unmodified WO₃(001) in the monoclinic phase, ordered monolayer of the carboxylic acid C12H22O2 (R-COOH → RCOO* + H*, R = undec-10-enyl, H* on a surface anion), surface density 1.84 molecules per nm², 1 in each cell by rev-vdW-DF2 (remark: this kind of calculation missed its lab check; such tilts were far too large; protons moved, so the layer isn't quite the equation's product) -> tilt of the tails from the surface normal 71 degrees
bare MgO(100), ordered monolayer of the phosphonic acid C10H6F17O3P (R-PO(OH)2 → RPO3H* + H*, R = 1H,1H,2H,2H-perfluorodecyl, H* on a surface anion), 2.84 molecules per nm², 1 per cell by rev-vdW-DF2 (remark: this kind of calculation missed its lab check; such tilts were far too large) -> tilt of the tails from the surface normal 46 degrees
hydroxylated m-HfO₂(1̄11), 2.3 terminal OH nm⁻² and 2.3 bridging OH nm⁻², ordered monolayer of the silanetriol C8H20O3Si (O-H* + R-Si(OH)3 → O-Si(OH)2R* + H2O, R = octyl), surface density 2.29 molecules per nm², 1 in each cell by rev-vdW-DF2 (remark: this kind of calculation missed its lab check; such tilts were far too large; the silanes aren't cross-linked; protons moved, so the layer isn't quite the equation's product; includes a rearrangement of the surface) -> tilt of the tails from the surface normal 69 degrees
bare Ru(10-10), ordered monolayer of the carboxylic acid C13H26O2 (R-COOH → RCOO* + ½ H2, R = dodecyl), 4.36 molecules per nm², 1 per cell by rev-vdW-DF2 (remark: this kind of calculation missed its lab check; such tilts were far too large) -> tilt of the tails from the surface normal 40 degrees